Computed values

| formula | symmetry | method | remark | mixing enthalpy with respect to P6/mmm BaGa$_2$ and P6/mmm BaGe$_2$ [meV atom⁻¹] |
|---|---|---|---|---|
| GaBaGe | P$\bar{6}$m2 | HISS+SOC | doubtful: the cell and its end members may not have kept one structure | -109.4 |
| GaBa$_4$Ge$_7$ | P$\bar{6}$m2 | WC | doubtful: the cell and its end members may not have kept one structure | -11.63 |